Calculated properties

When substitutional S on the As site (site 2 of 4) in orthorhombic GaAl5As6 (gallium aluminum arsenide) [Pmm2, No. 25] (1/12 substitution) is calculated with DFT-PBEsol, the energy of substitution is 0.13 eV.
When a (1 0 0) slab of orthorhombic In3PAsSb [Imm2, No. 44] (d_slab = 8.7 Å) is calculated with r2SCAN+rVV10, the surface energy per unit area is 0.64 J/m2.
We ran DFT (LDA) on an ultrathin sheet of 1T-GeI2 (N = 2 layers) and found that its IP is 5.81 eV.
When trigonal Hf2ZrC3 (hafnium zirconium carbide) [P-3m1, No. 164] is calculated with SevenNet-0 (machine-learned potential), the volume is 12.8 Å³ per atom.